Simulation summary

InSbSeTe2, sheet by hybrid DFT (HSE06) -> ionization energy 5.8 eV
AgFe in R-3m, rhombohedral by DFT-PBE -> net magnetic moment 1.4 μB/atom
In5Al3N8 in C2/m, -0.5% biaxial strain in the (010) plane by SevenNet-l3i5 (machine-learned potential) -> volume 11 Å³/atom
In4TeSeS2 in P3m1, P3m1 order with 12% unlike pairs by PET-OMAD-S (machine-learned potential) (remark: doubtful: it includes the strain energy of another functional's geometry) -> energy relative to the P3m1 order with 25% unlike pairs -0.452 meV/atom
ordered MgS0.5Se0.5 in P-4m2, tetragonal by r2SCAN+D3(BJ)-ATM -> elastic constant C33 69.06 GPa, elastic constant C44 28.45 GPa, Poisson's ratio (Hill average) 0.347, longitudinal speed of sound in a polycrystal 5.449 km/s, transverse speed of sound in a polycrystal 2.635 km/s, elastic Debye temperature 305.2 K
ordered LiGa0.5Al0.5O2 in P2/m, monoclinic, external pressure of 7.5 GPa by DFT-PBE -> density 4.372 g/cm³, mean distance to the nearest neighbour 1.975 Å, mean distance from the Li site to its 2 nearest neighbours 2.091 Å
As2Ga2InSb in Cm, monoclinic by DFT-PBE -> mean distance from the In site to its 4 nearest neighbours 2.718 Å
wurtzite OZn in P63mc, hexagonal by DFT-PBEsol -> lowest optical phonon at the zone centre (negative if imaginary) 94.80 cm⁻¹
LaAgZn in P-6m2, +1% uniaxial strain along [11-20] by revPBE+D3(BJ) -> density of states within about 0.2 eV of the Fermi level 0.592 states/eV per atom, energy relative to the unstrained cell 1.060 meV/atom, uniaxial stress, positive in tension 0.962 GPa
AlCNi3 in Pm-3m, cubic, -2.25% biaxial strain parallel to (001) by DFT-PBE -> calculated band gap 0.0 eV
ordered In0.5Ga0.5P0.5Sb0.5 in Pmm2, orthorhombic, -0.8% biaxial strain parallel to (001) by DFT-PBE -> lattice constant a 4.221 Å, lattice constant b 4.285 Å, lattice constant c 6.162 Å, density 5.024 g/cm³, mean distance to the nearest neighbour 2.550 Å, shortest distance from Sb to its first shell of neighbours 2.651 Å
Cu5PtSn6 in C2/m, monoclinic by DFT-PBEsol -> shortest distance from Sn to its first shell of neighbours 2.653 Å, longest distance from Sn to its first shell of neighbours 2.728 Å
ordered W0.25Mo0.75Se2 in P-6m2, hexagonal by rVV10 -> mean electron effective mass 0.61 m_e
wurtzite SeZn in P63mc, hexagonal by PBE0@PBE -> calculated smallest direct gap 2.878 eV; vs measured: band gap 2.8 eV (wurtzite, 0 K, direct)
TiCoAl2 in Fm-3m by EAM (force field) -> volume 16 Å³/atom
HgSiBi2 in P3m1 by MACE-MPA-0 (machine-learned potential) -> shear modulus (Hill average) 2.69 GPa, Young's modulus (Hill average) 7.82 GPa, elastic constant C11 29.02 GPa, elastic constant C12 25.40 GPa, elastic constant C13 26.47 GPa, elastic constant C33 42.53 GPa
ordered Cd0.25Zn0.75Te in P-43m, cubic by DFT-PBEsol -> bulk modulus 48 GPa
B4Ce2Pt3Ru3 in P6/mmm, hexagonal, uniaxial strain ε = -0.75% along [0001] by DFT-PBEsol -> mean transverse strain 0.256 %
orthorhombic GeNi, +1% biaxial strain parallel to (001) by DFT-PBE (remark: doubtful) -> energy relative to the unstrained cell 1.885 meV/atom
MgPb2S2Se in P3m1, trigonal by HSEsol -> calculated smallest direct gap 2.114 eV
MgPb3S5Sn in I4mm, tetragonal, external pressure of 2 GPa by CHGNet 0.3.0 (machine-learned potential) -> volume 24 Å³/atom
ZnAl2O4 spinel in Fd-3m by DFT-PBEsol -> lowest optical phonon at the zone centre (negative if imaginary) 188.9 cm⁻¹
ordered In0.25Ga0.75As in P-43m, cubic by HSEsol -> calculated smallest direct gap 0.563 eV; vs measured: In0.25Ga0.75As (alloy, F-43m): band gap 1.18 eV (film, strained on GaAs, optical measurement)
cubic GeO3Ti by RPBE (remark: doubtful) -> mean electron effective mass 0.28 m_e
Br2ClIn3 in P-6m2, hexagonal by DFT (LDA) -> volume 31 Å³/atom
Hf2InC MAX phase in P63/mmc by DFT-PBE (remark: doubtful: it includes the strain energy of another functional's geometry) -> formation energy -0.8 eV/atom
ordered TiS1.5Te0.25Se0.25 in Pm, monoclinic by PET-MAD-S 1.6 (machine-learned potential) (remark: doubtful: it includes the strain energy of another functional's geometry) -> formation energy -1.4 eV/atom
In2GaAs3 in P3m1 by DFT-PBE -> formation energy -0.3 eV/atom
AgGeMnO4 in P6222, hexagonal by PBE+U -> net magnetic moment 0.2 μB/atom
ordered ZnS0.25Se0.5Te0.25 in Pmm2, orthorhombic by MACE-MPA-0 (machine-learned potential) -> shear modulus (Hill average) 23.36 GPa, Young's modulus (Hill average) 61.17 GPa
PdPt4 in R-3m, rhombohedral, -0.8% biaxial strain parallel to (0001) by rev-vdW-DF2 -> calculated band gap 0.0 eV
GeO6Si2 in C222, orthorhombic, (001) biaxial strain, ε_∥ = +3%, ε_⊥ = 0 by HSE06@PBE -> calculated band gap 6.1 eV